Calculated properties

At the PBEsol level, Fe on Ir's site in fcc Ir in Fm-3m (remark: this method missed its lab check) shows a relaxation volume ΔV<sub>rel</sub> of -2.5 Å^3, a dE_f/dε for biaxial strain in the (111) plane, tension positive of 89 meV/% and a formation energy change per unit tensile strain under [100] uniaxial stress of 26 meV/%.
At the HSE06 on r²SCAN geometries level, an O atom (bonded to 1 In, 1 Ga and 1 Zn; 2.82 Å from the defect) at an O vacancy holding one H (charge -1; as H on metal; the missing O was bonded to 2 Ga and 1 Zn; nearest metals Ga at 1.8 Å, Ga at 1.9 Å, Zn at 2.4 Å, Zn at 3.1 Å and Zn at 3.3 Å) in low-density non-crystalline InGaZnO<sub>4</sub> (mass density 5.24 g/cm³) (remark: such values missed their lab check; a learned potential made the glass; metals trap two of the electrons, and in HSE06 such forms are almost never as stable as charge +1; the sign means little, as η is near 1) shows a ¹⁷O QCC (C_Q) of 5.49 MHz.
According to r²SCAN, an interstitial C atom close to the interface between SiO<sub>2</sub> and 4H-SiC(11-20) (in amorphous SiO<sub>2</sub>, 0.9 Å from interface 1, coordinated by 1 C and 2 Si in charge state +2 and by 1 C and 2 Si in charge state -2) (remark: one site in one model; includes a wider rearrangement of the stack; the defect moves or rebonds away from this site; not converged with the cell's size; the same calculation in HSE06 missed its lab check) has a (-1/-2) charge transition level above the VBM of 4H-SiC of 2.48 eV.
According to ωB97M-V//ωB97X-D3(BJ), the gas-phase dissociation InCl(OEt)⁻ → In(OEt) + Cl⁻ (remark: not checked against measurements) has a dissociation energy D_0 of 1.45 eV.
At the HSE06-D3//r²SCAN+rVV10 level, SiMe3Cl adsorbed on bare hexagonal La2O3(0001) (coverage 0.83 per nm², reacted: split into SiC3H9 (on O) and Cl (on La), 1 Si-Cl bond opened) (remark: not checked against measurements; other products may be lower) shows a reactive adsorption energy from the gas (negative if exothermic) of -2.69 eV.
At the r²SCAN on r²SCAN+rVV10 geometries level, a C atom (bonded to 3 H and C) of intact adsorbed EtOH on bare (001) surface of monoclinic HfO<sub>2</sub> (surface coverage 0.95 nm⁻²) (remark: the surface is metastable, as it has a lower form; at best metastable, as a reacted form is lower) shows a net Bader charge of the carbon atom in the ground state of 0.04 e, a Bader charge of C with the core hole (hole charge included) of -1.11 e and a ΔN<sub>Bader</sub> of the adsorbate (core-hole state minus ground state, overestimates charge transfer) of 0.11.
At the r²SCAN level, an In atom (bonded to 6 O at 2.03 to 2.36 Å) in amorphous In2O3 (defect-free, quenched sample 1) (remark: such values missed their lab check, which had only other elements; a learned potential made the glass) shows a ¹¹⁵In NMR quadrupolar coupling parameter C_Q of -278 MHz and a quadrupolar asymmetry of 0.64.
According to PBEsol on r²SCAN geometries, Ru<sub>i</sub> diffusion in molybdenum disilicide (MoSi<sub>2</sub>) in I4/mmm, #139 (remark: not checked against measurements; may not be converged with the cell's size) has a transition-state solution energy of Ru, highest saddle, vs. elemental bulk Ru of 7.63 eV.
According to rev-vdW-DF2, an ordered monolayer of the carboxylic acid C13H10O2 (R-COOH → RCOO* + ½ H2, R = biphenyl-4-yl) on adsorbate-free Mo(110) surface (coverage 3.58 molecules nm⁻², 1 per surface cell) (remark: this kind of calculation missed its lab check; such changes were mostly too negative; a carboxylate has bent over, and binds through its carbon too) has a ΔWF upon coating of -0.80 eV.
According to rev-vdW-DF2, the reaction CH2C(C)C(C)CHCHC* → CH2C(C)CCHCHC* + C* on Ru(0001) (remark: this method missed its lab check) has an E<sub>a</sub> from the adsorbed reactant of 1.32 eV.
According to RPBE//rev-vdW-DF2, the reaction PH2* → PH* + H* on Rh(211) (remark: not checked against measurements) has a reaction energy for separately adsorbed reactants and products of -1.12 eV.
According to PBE0-D3(BJ)//ωB97X-D3(BJ), the gas-phase dissociation MoO2(Me-amd)2 → MoO(Me-amd)2 + O (Me-amd: N,N'-dimethylacetamidinato) (remark: not checked against measurements) has a D_0 of 4.92 eV.
At the ωB97M(2)//PBE0-D3(BJ) level, the gas-phase reaction ZnH(NMe2) → Zn + HNMe2 (remark: not checked against measurements) shows a ΔH(298 K) of reaction of 0.6 kJ mol⁻¹.
According to G₀W₀@r²SCAN + r²SCAN+rVV10 relaxation energies, Na replacing As in monoclinic arsenic triselenide in P2<sub>1</sub>/c, #14 (occupying 4e with 3 Se neighbours at an average 2.42 Å) (remark: a charge may not be stable; not converged with the cell's size; not checked against measurements) has a (+/0) defect level above the top of the valence band of 0.50 eV.
At the scalar-relativistic r²SCAN level, a free pair of neutral yttrium and thallium atoms (energetically lowest electronic state obtained) shows a relative energy E<sub>rel</sub> of the second-lowest vs. the lowest electronic configuration found at 0.35 Å of 0.34 eV, a relative energy E<sub>rel</sub> of the second-lowest vs. the lowest electronic configuration found at 0.4 Å of 0.65 eV, a relative energy E<sub>rel</sub> of the second-lowest vs. the lowest electronic configuration found at 0.45 Å of 0.90 eV, a relative energy E<sub>rel</sub> of the second-lowest vs. the lowest electronic configuration found at 0.5 Å of 0.24 eV, a relative energy E<sub>rel</sub> of the second-lowest vs. the lowest electronic configuration found at 0.6 Å of 0.44 eV and a relative energy E<sub>rel</sub> of the second-lowest vs. the lowest electronic configuration found at 0.8 Å of 0.36 eV.
According to ωB97M-V//ωB97X-D3(BJ), the gas-phase dissociation Ir(acac)(cod)⁻ → Ir(cod) + acac⁻ (acac: acetylacetonato, cod: 1,5-cyclooctadiene) (remark: not checked against measurements) has a dissociation energy D_0 of 2.64 eV.